{"compound": "the reaction HCOOH* → COOH* + H* on Mo(321) precovered with 2.4 (Cp) per nm²", "system": "1.67 nm² cell", "method": "harmonic transition-state theory on optB88-vdW//rev-vdW-DF2", "remark": "the same calculation in rev-vdW-DF2 missed its lab check on clean surfaces' barriers; the layer has a lower arrangement that the search missed; the barrier may be far too high, as the path may not begin at the reactant's lowest pose; any barrier to entering the layer is left out", "log10 of the probability of reaction per impinging gas molecule at 300 °C, provided the layer does not block it": 0.0}
{"compound": "the reaction NiCp(NO)* → Ni(cyclo[CCHCHCHCH])(NO)* + H* on Ni-terminated δ-Ni2Si(100) (axes b < a < c) precovered with 7.6 H per nm²", "system": "1.05 nm² cell", "method": "harmonic transition-state theory on RPBE//rev-vdW-DF2", "remark": "the barrier may be too high, as the path starts above the reactants' lowest state; the layer rearranges into a higher form than its reference, and a lower one may exist; may be too fast, as any rise to the separated fragments isn't counted", "log10 of the probability of reaction per impinging gas molecule at 300 °C, provided the layer does not block it": -9.2}
{"compound": "elementary step HCOOH* → HCO* + OH* over Ru(0001) in the presence of 5.9 preadsorbed CO species per nm²", "system": "slab cell with a surface area of 1.02 nm²", "method": "harmonic transition-state theory on rev-vdW-DF2", "remark": "this method missed its lab check on clean surfaces' barriers; any barrier to entering the layer is left out", "log10 of the probability of reaction per impinging gas molecule at 300 °C, provided the layer does not block it": -0.5}
{"compound": "bond-breaking step RhCl(CO)₂* → Rh(CO)₂* + chlorine adatom on rhodium (111) with a preadsorbed CH₃ density of 6.0 nm⁻²", "system": "slab cell with a surface area of 1.01 nm²", "method": "harmonic transition-state theory on RPBE//rev-vdW-DF2", "remark": "the layer rearranges into a higher form than its reference, and a lower one may exist; the search may have missed a lower arrangement of the layer; any barrier to entering the layer is left out; may be too fast, as any rise to the separated fragments isn't counted", "log10 of the probability of reaction per impinging gas molecule at 300 °C, provided the layer does not block it": -0.2}
{"compound": "reaction Ti(N(CH3)2)3(Cp)* → Ti(cyclo[CCHCHCHCH])(N(CH3)2)3* + H* on Si-terminated C54-TiSi2(111) precovered with 13.2 H per nm²", "system": "slab cell with a surface area of 1.82 nm²", "method": "harmonic transition-state theory on optB88-vdW//rev-vdW-DF2", "remark": "the same calculation in rev-vdW-DF2 missed its lab check on clean surfaces' barriers; the layer has a lower arrangement that the search missed; the surface itself rearranges; counts from the reactant's rearranged layer; the top may be too high, as its layer is in a higher form than the reactant's; the search may have missed a lower arrangement of the layer; may include a further rebuilding of the surface; may be too fast, as any rise to the separated fragments isn't counted", "log10 of the probability of reaction per impinging gas molecule at 300 °C, provided the layer does not block it": -11.2}
{"compound": "reaction Ir(EtCp)(cod)* → Ir(cyclo[C(CHCH3)CHCHCHCH])(cod)* + H* on Ir(211) precovered with 7.7 O per nm²", "system": "1.82 nm² cell, cod: 1,5-cyclooctadiene", "method": "harmonic transition-state theory on RPBE//rev-vdW-DF2", "remark": "any barrier to entering the layer is left out; may be too fast, as any rise to the separated fragments isn't counted", "log10 of the probability of reaction per impinging gas molecule at 300 °C, provided the layer does not block it": -13.1}
{"compound": "Al(CH₃)₂Cl* dissociation to Al(CH₃)Cl* and CH₃* on Al–Sc-terminated Al₃Sc(111) with an adlayer of 16.4 Al atoms nm⁻²", "system": "slab cell with a surface area of 1.16 nm²", "method": "harmonic transition-state theory on optB88-vdW//rev-vdW-DF2", "remark": "the same calculation in rev-vdW-DF2 missed its lab check on clean surfaces' barriers; the saddle has no imaginary mode on a rigid slab; the surface itself rearranges; may be too fast, as any rise to the separated fragments isn't counted", "common logarithm of the reaction probability per molecule striking the surface from the gas at 300 °C": 0.0}
{"compound": "reaction CoCp(CO)2* → Co(cyclo[CCHCHCHCH])(CO)2* + H* on Co/Si-terminated CoSi(100) precovered with 6.4 Cl per nm²", "system": "slab cell with a surface area of 1.56 nm²", "method": "harmonic transition-state theory on RPBE//rev-vdW-DF2", "remark": "any barrier to entering the layer is left out; may be too fast, as any rise to the separated fragments isn't counted", "log10 of the probability of reaction per impinging gas molecule at 300 °C, provided the layer does not block it": -23.1}
{"compound": "the reaction WBr5* → WBr4* + Br* on Si-terminated tetragonal WSi2(112) precovered with 4.8 CH3 per nm²", "system": "1.24 nm² cell", "method": "harmonic transition-state theory on r²SCAN+rVV10//rev-vdW-DF2", "remark": "the same calculation in rev-vdW-DF2 missed its lab check on clean surfaces' barriers; the surface itself rearranges; the layer rearranges into a higher form than its reference, and a lower one may exist; any barrier to entering the layer is left out; may be too fast, as any rise to the separated fragments isn't counted", "log10 of the probability of reaction per impinging gas molecule at 300 °C, provided the layer does not block it": -0.8}
{"compound": "dissociation of adsorbed Si₂H₆ into 2 SiH₃* on Ni/Si-terminated NiSi(111) precovered with 2.6 PF₃ nm⁻²", "system": "slab cell with a surface area of 1.16 nm²", "method": "harmonic transition-state theory on r²SCAN+rVV10//rev-vdW-DF2", "remark": "the same calculation in rev-vdW-DF2 missed its lab check on clean surfaces' barriers; the surface itself rearranges; the layer rearranges into a higher form than its reference, and a lower one may exist; any barrier to entering the layer is left out", "log10 of the probability of reaction per impinging gas molecule at 300 °C, provided the layer does not block it": -6.1}
{"compound": "reaction Ni(dmap)2* → Ni(CH3N(CH3)CH2C(CH3)O)(dmap)* + H* on Al-terminated NiAl(100)", "system": "dmap: 1-dimethylamino-2-propoxide", "method": "harmonic transition-state theory on rev-vdW-DF2", "remark": "this method missed its lab check on barriers; the barrier may be too low, as DFT didn't follow the whole path", "common logarithm of the reaction probability per molecule striking the surface from the gas at 300 °C": 0.0}
{"compound": "reaction Ru(acac)3* → Ru(acac)2* + acac* on Al-terminated RuAl(100) precovered with 11.2 H per nm²", "system": "1.61 nm² cell, acac: acetylacetonate", "method": "harmonic transition-state theory on rev-vdW-DF2", "remark": "this method missed its lab check on clean surfaces' barriers; any barrier to entering the layer is left out; may be too fast, as any rise to the separated fragments isn't counted", "log10 of the probability of reaction per impinging gas molecule at 300 °C, provided the layer does not block it": 0.0}